## gas-phase dissociation V(OMe)3 → V(OMe)2 + OCH3
B2GP-PLYP-D3(BJ)//ωB97X-D3(BJ) results
remark: not checked against measurements
BDE at 0 K: 3.39 eV

## the gas-phase dissociation C4F10 → n-C4F9 + F, parent molecule: decafluorobutane
B2GP-PLYP-D3(BJ)//ωB97X-D3(BJ) results
remark: not checked against measurements
BDE at 0 K: 5.17 eV

## separation of gas-phase Pt(O$_{2}$CH) into neutral Pt and O$_{2}$CH fragments
CCSD(T)//ωB97X-D3(BJ) results
remark: not checked against measurements; a ground state's spin is unsure
BDE at 0 K: 3.18 eV

## gas-phase dissociation acnac → CH3C(O)CHC(CH3)N + CH3, parent molecule: the neutral radical of the 4-methylamino-3-penten-2-onato ligand
CCSD(T)//ωB97X-D3(BJ) results
remark: not checked against measurements
BDE at 0 K: 3.04 eV